Calculated properties

## Ti3Pt4Sb4 (No. 121)
r2SCAN meta-GGA results
formation enthalpy: -0.88 eV per atom

## MnRh3Sb4 (Aem2)
r2SCAN+rVV10 results
calculated E_g: 0.00 eV

## Ba2PbWO6 (Fm-3m), (110) surface
r2SCAN meta-GGA results
remark: perhaps lowered by a distortion
γ_surf: 0.45 J/m2

## BaHfWO6 (Pnnm)
r2SCAN meta-GGA results
formation enthalpy: -3.12 eV per atom